DFT results

r2SCAN gives ordered ZnIn1.5Ga4.5 (Immm) an electron occupation of the 4s subshell per gallium atom of 1.2, an occupied Ga 4s band centre relative to EF of -5.92 eV, an electron occupation of the 4p subshell per gallium atom of 2.1 and an occupied Ga 4p band centre relative to EF of -3.97 eV.
r2SCAN+rVV10 predicts that La3Si3Cl2 (C2/m) has an electron occupation of the 5d subshell per lanthanum atom of 2.0, an occupied La 5d band centre relative to EF of -3.01 eV, an electron occupation of the 4f subshell per lanthanum atom of 0.2, an occupied La 4f band centre relative to EF of -2.45 eV, an electron occupation of the 3p subshell per silicon atom of 2.8 and an occupied Si 3p band centre relative to EF of -2.89 eV.
r2SCAN gives ZrNiSb (Pnma) an electron occupation of the 4d subshell per zirconium atom of 3.3, an occupied Zr 4d band centre relative to EF of -2.36 eV, an electron occupation of the 3d subshell per nickel atom of 9.0, an occupied Ni 3d band centre relative to EF of -2.12 eV, an electron occupation of the 5s subshell per antimony atom of 1.5 and an occupied Sb 5s band centre relative to EF of -10.82 eV.
r2SCAN+rVV10 predicts that Cs3K2CuSb2 (R-3m) has an electron occupation of the 5p subshell per cesium atom of 6.0, a normalized first moment of the occupied Cs 5p projected density of states about the VBM of -9.93 eV, an electron occupation of the 3p subshell per potassium atom of 6.0, a normalized first moment of the occupied K 3p projected density of states about the VBM of -14.94 eV, an electron occupation of the 3d subshell per copper atom of 9.9 and a normalized first moment of the occupied Cu 3d projected density of states about the VBM of -1.85 eV.
r2SCAN gives Ta4NiGa (P4/mcc) an electron occupation of the 4p subshell per gallium atom of 2.6 and an occupied Ga 4p band centre relative to EF of -3.47 eV.
r2SCAN+U predicts that K3AgNi2F9 (C2/m) has an electron occupation of the 2p subshell per fluorine atom of 5.7 and a normalized first moment of the occupied F 2p projected density of states about the VBM of -3.20 eV.
r2SCAN+rVV10 gives C4H2ClN3O2 (Pna21) an electron occupation of the 2p subshell per carbon atom of 2.4, a normalized first moment of the occupied C 2p projected density of states about the VBM of -5.30 eV, an electron occupation of the 1s subshell per hydrogen atom of 0.7, a normalized first moment of the occupied H 1s projected density of states about the VBM of -5.91 eV, an electron occupation of the 2p subshell per oxygen atom of 4.3 and a normalized first moment of the occupied O 2p projected density of states about the VBM of -2.99 eV.
r2SCAN gives Hf2InP (R3m) an electron occupation of the 5d subshell per hafnium atom of 3.2, an occupied Hf 5d band centre relative to EF of -2.72 eV, an electron occupation of the 5s subshell per indium atom of 1.2, an occupied In 5s band centre relative to EF of -5.49 eV, an electron occupation of the 5p subshell per indium atom of 2.2 and an occupied In 5p band centre relative to EF of -2.46 eV.
r2SCAN predicts that Sr6PdZn5 (Cmmm) has an electron occupation of the 4d subshell per palladium atom of 9.7, an occupied Pd 4d band centre relative to EF of -2.41 eV, an electron occupation of the 3d subshell per zinc atom of 10 and an occupied Zn 3d band centre relative to EF of -7.22 eV.
r2SCAN gives LaPd2Ge (Pnma) an electron occupation of the 4s subshell per germanium atom of 1.4, an occupied Ge 4s band centre relative to EF of -9.13 eV, an electron occupation of the 4p subshell per germanium atom of 2.9 and an occupied Ge 4p band centre relative to EF of -3.16 eV.
r2SCAN+rVV10 gives CsIn4Br5 (I4/mmm) an electron occupation of the 5p subshell per cesium atom of 6.0, a normalized first moment of the occupied Cs 5p projected density of states about the VBM of -7.97 eV, an electron occupation of the 5s subshell per indium atom of 1.9, a normalized first moment of the occupied In 5s projected density of states about the VBM of -3.00 eV, an electron occupation of the 5p subshell per indium atom of 0.8 and an electron occupation of the 4p subshell per bromine atom of 5.4.
r2SCAN gives ZrTi2AuO (P4/mmm) an electron occupation of the 4d subshell per zirconium atom of 3.0, an occupied Zr 4d band centre relative to EF of -2.60 eV, an electron occupation of the 3d subshell per titanium atom of 2.8, an occupied Ti 3d band centre relative to EF of -1.72 eV, an electron occupation of the 5d subshell per gold atom of 9.5 and an occupied Au 5d band centre relative to EF of -5.28 eV.
r2SCAN predicts that Ti5Fe4Au (P4/mmm) has an electron occupation of the 3d subshell per titanium atom of 2.9, an occupied Ti 3d band centre relative to EF of -1.98 eV, an electron occupation of the 3d subshell per iron atom of 6.9, an occupied Fe 3d band centre relative to EF of -2.09 eV, an electron occupation of the 5d subshell per gold atom of 9.6 and an occupied Au 5d band centre relative to EF of -5.42 eV.
r2SCAN predicts that Y2Cu5Ga5 (Pmmm) has an electron occupation of the 4p subshell per gallium atom of 2.5 and an occupied Ga 4p band centre relative to EF of -3.70 eV.
r2SCAN+rVV10 gives C18H16ClN3O2 (P-1) an electron occupation of the 2p subshell per nitrogen atom of 3.3, a normalized first moment of the occupied N 2p projected density of states about the VBM of -4.44 eV, an electron occupation of the 3p subshell per chlorine atom of 5.1 and a normalized first moment of the occupied Cl 3p projected density of states about the VBM of -3.52 eV.
r2SCAN+rVV10 gives C13H16N4PtS4 (P-1) an electron occupation of the 2p subshell per nitrogen atom of 3.1, a normalized first moment of the occupied N 2p projected density of states about the VBM of -5.39 eV, an electron occupation of the 1s subshell per hydrogen atom of 0.6, a normalized first moment of the occupied H 1s projected density of states about the VBM of -6.33 eV, an electron occupation of the 5d subshell per platinum atom of 8.6 and a normalized first moment of the occupied Pt 5d projected density of states about the VBM of -3.31 eV.
r2SCAN predicts that La3Cu8Ga3 (C2/m) has an electron occupation of the 4s subshell per gallium atom of 1.3, an occupied Ga 4s band centre relative to EF of -6.52 eV, an electron occupation of the 4p subshell per gallium atom of 2.5 and an occupied Ga 4p band centre relative to EF of -2.64 eV.
r2SCAN+U gives Ba2MnTaO6 (I4/mmm) an electron occupation of the 2p subshell per oxygen atom of 5.1 and a normalized first moment of the occupied O 2p projected density of states about the VBM of -2.82 eV.
r2SCAN+rVV10 gives TlCaGeBr5 (C2/c) an electron occupation of the 4p subshell per bromine atom of 5.5 and a normalized first moment of the occupied Br 4p projected density of states about the VBM of -2.00 eV.
r2SCAN predicts that NaLiScF5 (C2/c) has an electron occupation of the 3d subshell per scandium atom of 1.0, a normalized first moment of the occupied Sc 3d projected density of states about the VBM of -1.91 eV, an electron occupation of the 2p subshell per fluorine atom of 5.7 and a normalized first moment of the occupied F 2p projected density of states about the VBM of -1.11 eV.
r2SCAN predicts that CuIn2S4 (Fd-3m) has an electron occupation of the 3d subshell per copper atom of 9.6, an occupied Cu 3d band centre relative to EF of -1.96 eV, an electron occupation of the 5s subshell per indium atom of 0.9, an occupied In 5s band centre relative to EF of -6.05 eV, an electron occupation of the 5p subshell per indium atom of 1.6 and an electron occupation of the 3p subshell per sulfur atom of 4.7.
r2SCAN gives Fe2SnSb2 (C2/c) an electron occupation of the 5s subshell per antimony atom of 1.7, an occupied Sb 5s band centre relative to EF of -9.40 eV, an electron occupation of the 5p subshell per antimony atom of 3.5 and an occupied Sb 5p band centre relative to EF of -3.09 eV.
r2SCAN gives NbNi5Ga4 (P4/mmm) an electron occupation of the 4d subshell per niobium atom of 4.3, an occupied Nb 4d band centre relative to EF of -2.45 eV, an electron occupation of the 3d subshell per nickel atom of 8.9, an occupied Ni 3d band centre relative to EF of -2.24 eV, an electron occupation of the 4s subshell per gallium atom of 1.1 and an occupied Ga 4s band centre relative to EF of -7.87 eV.
r2SCAN gives YCo2Al2 (I4/mmm) an electron occupation of the 4d subshell per yttrium atom of 2.0, an occupied Y 4d band centre relative to EF of -2.26 eV, an electron occupation of the 3d subshell per cobalt atom of 8.0, an occupied Co 3d band centre relative to EF of -1.46 eV, an electron occupation of the 3p subshell per aluminum atom of 2.3 and an occupied Al 3p band centre relative to EF of -2.67 eV.